Task: estimate the CCSD(T)//ωB97X-D3(BJ) result for gas-phase WOF4(AsH3) fragmentation yielding WOF4 and AsH3 (remark: not checked against measurements; some of this molecule's thresholds have a large triples correction).
Answer: bond dissociation energy at 0 K 0.37 eV

Task: estimate the r2SCAN meta-GGA result for the recoil ejection of OH from the surface of Si0.5Ge0.5(100)-(2×1) with one H per dimer atom plus 13.1 additional O per nm² (outward momentum normal to the surface imparted to the entire OH moiety, attached via 1 O–Si bond with its O lying 0.26 Å beneath the topmost atom, 1.22 nm² simulation cell, 0 K) (remark: Bader's method divides the host's own bonds unreliably).
Answer: mean Bader charge of the Si bonded to it (before the kick) 3.22 e

Task: estimate the optB88-vdW//rev-vdW-DF2 result for the reaction Co(iPr-amd)2* → Co(CH3CH(CH3)NC(CH3)NC(CH3)CH3)(iPr-amd)* + H* on Co/Si-terminated CoSi(100) precovered with 20.5 Co per nm² (1.56 nm² cell, iPr-amd: N,N'-diisopropylacetamidinate) (remark: the same calculation in rev-vdW-DF2 missed its lab check on clean surfaces' barriers).
Answer: activation barrier from the adsorbed reactant 0.87 eV, energy of the transition state relative to the gas-phase reactant -4.21 eV and energy of the transition state less that on the clean surface, both relative to the gas -0.61 eV

Q: What does r2SCAN with HSE06 band edges give for Gd on the B site in c-BP (remark: not converged with the cell's size; such peaks were too low in GaN)?
A: The emission peak if radiative (electron capture at charge +1) is 1.32 eV.